{"compound": "chlorine-passivated Si(100)-2×1 surface with a single Cl on every dimer atom", "system": "Ga atom (in C2H6Ga; bonded to 2 C, and to Cl of the surface) of reacted GaMe3 (split into C2H6ClGa (with Cl from the slab, with no bond to the surface) and CH3 (on Si)), θ = 0.85 nm⁻²", "method": "PBEsol ΔSCF on r2SCAN+rVV10 geometries", "remark": "its lab check passed, but had no case like this; its calibration, in a metal, may not carry over; other products may be lower", "gallium 2p3/2 ionisation energy referred to the adsorbate-free surface's vacuum level after calibration against a single measured line [eV]": 1123.01}
{"compound": "4H-silicon carbide", "space_group": "P63mc", "system": "V(C)–P(Si), minimum-energy configuration at every charge state", "method": "DD-r2SCAN", "remark": "not checked against measurements", "lowest eigenvalue of the elastic dipole tensor in charge state -1, with the Fermi level at the VBM (positive for lattice expansion) [eV]": -22.8, "P_2 (principal elastic dipole components ordered P_1 ≤ P_2 ≤ P_3, positive = expansive), q = -1, E_F = E_VBM [eV]": 3.7, "largest principal value of the elastic dipole tensor in charge state -1 with the Fermi level at the VBM (positive for lattice expansion) [eV]": 10.2}
{"compound": "amorphous InGaZnO4 with a low mass density of 4.75 g cm⁻³", "system": "Zn atom (bonded to 4 O at 1.92 to 2.07 Å), defect-free quenched configuration #8", "method": "DFT-r2SCAN", "remark": "such values missed their lab check; a learned potential made the glass", "⁶⁷Zn C_Q [MHz]": 22.4, "electric field gradient asymmetry parameter": 0.64}
{"compound": "hydroxylated m-ZrO2(-111) surface (4.5 bridging OH/nm²)", "system": "reaction Ru(tmm)(CO)3 → Ru(tmm)(CO)2* + CO (Ru(tmm)(CO)3 = tricarbonyl(trimethylenemethane)ruthenium) at a full inhibitor layer of butylphosphonic acid (bound by BuPO3H2 + OH* → PC4H10O3* + H2O; 4.5 per nm²), 1.33 nm² of surface per supercell", "method": "HSE06-D3(BJ)//r2SCAN+rVV10", "remark": "not checked against measurements; a surface atom is drawn up, over an unknown barrier; from a constrained structure, not a true saddle; the reference layer relaxed to a lower form", "apparent barrier (transition state vs. separated reactants) [eV]": 7.78, "activation barrier relative to the adsorbed state [eV]": 8.37, "change in transition-state energy due to the inhibitor (inhibited − uninhibited, most favorable site on each) [eV]": 7.07}